crystal	space group	method	elastic shear modulus [GPa]	Young's modulus [GPa]
orthorhombic CaPdP2O7	Imma	r²SCAN	39	101
ikunolite (Bi4S3)	R-3m	r2SCAN+rVV10	16	43
tetragonal ScTe4	P4/mcc	r2SCAN+rVV10	21	51
tetragonal Ta5Sb4	I4/m	r2SCAN+rVV10	64	162
NaAlPH	P63mc	r2SCAN+rVV10	32	78
orthorhombic SrGa2Te4	Cccm	r2SCAN+rVV10	18	44
C15 CsBi2	-	r2SCAN+rVV10	13	33
tetragonal Zr4In2N	I41/amd	r²SCAN	57	148
trigonal Ag2GaAlO4	P-3m1	r²SCAN	55	148
monoclinic Ba2GeP2	P21/c	r²SCAN	24	61
monoclinic NdYI3	C2/m	r2SCAN+rVV10	10	25
hexagonal Th3Ru2Al4	P-6	r²SCAN	41	108